Simulation summary

Calculations on a (001) film of SrMgZn (about 8 Å thick (on the ordered crystal's own axes), with Eu for the outermost Sr) with DFT-HSE06 yield a work function Φ of 2.29 eV. With DFT-HSE06, we obtain for the orthorhombic InAl4As3Sb2(100) surface (Imm2, no. 44) (film 8.4 angstroms in thickness) an E_vac − E_VBM of 5.27 eV. Calculations on the Zn_{Ga} defect in tetragonal GaSiTe4 (I-4, no. 82) (site fraction 1/8) with DFT-HSE06 (remark: doubtful: the cells may differ in a second way, such as a distortion that only some of them made, so their differences needn't come from the stated change) yield a N(E) within ~0.4 eV of EF of 0.506 states/eV per atom. With MS1, we obtain for orthorhombic BaAu2GaAl (Cmme, no. 67) a N(E) within ~0.4 eV of EF of 0.521 states/eV per atom. Calculations on the orthorhombic Ag2S3(010) surface (Fdd2, no. 43) (film 12.3 angstroms in thickness) with DFT-r2SCAN yield a specific surface energy of 0.20 J/m². Calculations on In3Sn (P4/mmm) with DFT-HSE06 yield a N(E) within ~0.4 eV of EF of 0.445 states/eV per atom. Calculations on the V_{Mg}^× defect (7-fold site) in rhombohedral Mg4PdAg2 (R-3m, no. 166) (28-atom simulation cell) with rev-vdW-DF2 yield a N(E) within ~0.4 eV of EF of 0.359 states/eV per atom. Calculations on Hf6PdIn2 (P-62m) with DFT (LDA) yield a N(E) within ~0.4 eV of EF of 1.007 states/eV per atom. Calculations on the trigonal CoCuSnBi(11-20) surface (P3m1, no. 156) (film 8.1 angstroms in thickness) with r2SCAN+rVV10 yield a N(E) within ~0.2 eV of EF of 0.824 states/eV per atom. With r2SCAN+rVV10, we obtain for the rhombohedral MgCoO3(0001) surface (R-3, no. 148) (film 9.0 angstroms in thickness) a work function Φ of 7.31 eV. With DFT-HSE06, we obtain for triclinic Mg4ZnCd3S8 (P1, no. 1) a reciprocal of the direction-averaged inverse hole effective mass of 0.586 m0 and an alloy formation enthalpy from the Cm parent compounds MgCdS2 and MgZnS2 of 2.053 meV per atom. Calculations on orthorhombic Cs5HBr4 (Fmmm, no. 69) with DFT-PBEsol yield a calculated width of the largest electronic gap close to EF of 2.703 eV and a calculated energy gap between occupied and unoccupied states of 2.703 eV. Calculations on tetragonal Yb2NbAsO8 (I-4m2, no. 119) with MACE-MPA-0 (machine-learned potential) yield a G_VRH of 15.87 GPa, a Young's modulus E in the Hill approximation of 45.04 GPa, a highest phonon frequency at q = 0 for the cell used in the calculation of 841.6 cm^-1, an alloy formation enthalpy from the I41/amd parent compounds YbNbO4 and YbAsO4 of 4.028 meV per atom, a VRH Poisson's ratio of 0.419 and a polycrystalline longitudinal sound velocity of 4.375 km/s. Calculations on rhombohedral Sr4In2Ga (R-3m, no. 166) with DFT-PBEsol yield a formation energy from the elements of -0.33 eV per atom. With DFT-HSE06, we obtain for N substituting for O (site 1 of 2) in SrBiO3 (R3) (4.17% N) a calculated energy gap between occupied and unoccupied states of 1.316 eV, a M_tot per cell of 1 Bohr magnetons and a maximum local spin moment of 0.328 Bohr magnetons. With N12, we obtain for the (110) surface of Cs2SiH6 (Fm-3m) (11.8 Å film) an E_vac − E_VBM of 3.95 eV. With DFT-PBEsol, we obtain for monoclinic AgTeSe4 (P2/c, no. 13) a N(E) within ~0.4 eV of EF of 0.436 states/eV per atom. With DFT-HSE06, we obtain for the rhombohedral Hf2TiNbN4(11-20) surface (R3m, no. 160) (film 4.7 angstroms in thickness) a work function Φ of 3.33 eV. With DFT-r2SCAN, we obtain for the triclinic AuSbS2(001) surface (P-1, no. 2) (film 11.9 angstroms in thickness) a mean distance to the closest neighbouring atom of 2.323 Å, a geometric slab thickness excluding atomic radii of 9.566 Å and a smallest interatomic separation of 2.285 Å. With LAK, we obtain for the (001) surface of SiSn (P4322) (7.4 Å film, hydrogen-capped) an E_vac − E_VBM of 5.47 eV. With TM, we obtain for the orthorhombic SrScCuSeTe2(110) surface (Cmcm, no. 63) (film 4.0 angstroms in thickness) (remark: doubtful: it includes the strain energy of another functional's geometry) a specific surface energy of 0.69 J/m². With DFT-PBEsol, we obtain for InPS2Se2 (C2) a formation energy from the elements of -0.31 eV per atom. With OFR2, we obtain for trigonal LaCoZn (P31m, no. 157) a N(E) within ~0.4 eV of EF of 0.788 states/eV per atom. Calculations on Pt substituting for Co in V2Mn3CoSi2 (R3m) (1 in 4) with SevenNet-l3i5 (machine-learned potential) yield a substitutional energy of 0.48 eV.